Computed values

With DFT-r2SCAN, we obtain for HfNb4Cu2 (I4mm) a G of 31 GPa and a Young's modulus E of 87 GPa.
Calculations on Nd2O2(SO4) (#15) with r2SCAN+rVV10 yield a bulk elastic modulus of 127 GPa.
Calculations on Sr2Ca2Dy2NiAl2O11 (#12) with DFT-r2SCAN yield a density of 6.01 g/cm³ and an E_compound − E_competing phases of 17 meV per atom.
With linear response in r2SCAN, we obtain for HfZrN2 (#123) an electron-phonon mass enhancement parameter λ of 0.88.
With HSE06+D3, we obtain for Ga16W2O24Se3S (#6) a formation energy per atom of -1.81 eV atom⁻¹.
Calculations on LaAsSe (#62) (temperature: 600, bands: hse06, carriers: electrons, doping: 19) with AMSET without the carriers' screening of phonons (r2SCAN's bands fitted to HSE06's, with spin-orbit coupling) yield an n-type Seebeck coefficient S (10¹⁹ cm⁻³, 600 K, AMSET) of -352 μV/K, a maximum n-type power factor at 600 K (AMSET) of 22.2 μW/(cm K²), an n-type PF_max at 600 K (AMSET, best axis) of 53.6 μW/(cm K²), a ratio of the maximum n-type power factor along the best axis to the worst-axis power factor at the same carrier concentration (AMSET, 600 K) of 19.0 and a maximum n-type thermoelectric figure of merit at 600 K for an assumed κL of 0.81.
With DFT-r2SCAN, we obtain for Cs2HgGe (Cmcm) a formation energy per atom of -0.26 eV atom⁻¹.
Calculations on CoRuB2 (#31) with DFT-r2SCAN yield a formation energy per atom of -0.20 eV atom⁻¹.
With DFT-r2SCAN, we obtain for the (11-20) surface of cesium hexafluorotantalate(V) (CsTaF6) (#148) an ionization energy of 9.94 eV.
With r2SCAN, from the optical spectrum, we obtain for Zr3Se4 (#65) an intraband plasma frequency of 4.55 eV.
With DFT-r2SCAN, we obtain for Cu4AlSi (C2/m) a bulk elastic modulus of 147 GPa.
With r2SCAN+rVV10, we obtain for In2TeO5 (P-1) a volume of 15.1 Å3/atom.
With r2SCAN+rVV10, we obtain for the (111) surface of Bi2SbAs (#227) (remark: perhaps lowered by a distortion) a surface energy γ of 0.48 J m-2.
With BSE on r2SCAN, we obtain for tantalum oxide trifluoride (TaOF3) (#71) a linear dichroism in O K-edge XAS of 5.21 Mb and a redshift of the first oxygen K-edge peak from the conduction band onset by the Bethe-Salpeter equation of 0.8 eV.
Calculations on HfNbBi2 (#99) with r2SCAN+D4 yield an exfoliation energy per unit area of 21.6 meV Å⁻² and an exfoliation energy without dispersion correction of 9.4 meV Å⁻².
With DFT-r2SCAN, we obtain for Mg2HgCdZn2As4 (#110) a G of 24 GPa and a Young's modulus E of 63 GPa.